DFT results

Calculations on NiAg2Cu2Al5 [Cm] with HSE06 yield an average volume per atom of 15.1 A^3/atom.
Calculations on IrAgCu2Co4 [P3m1] with r2SCAN yield an average volume per atom of 13.3 A^3/atom.
Calculations on ScIrCoGe [F-43m] (pressurized to 5 GPa) with r2SCAN yield an average volume per atom of 14.0 A^3/atom.
With PBEsol, we obtain for Ni6CoSi7 [P4/mmm] (biaxial ε∥ = -0.5%, (100) plane) an average volume per atom of 10.9 A^3/atom.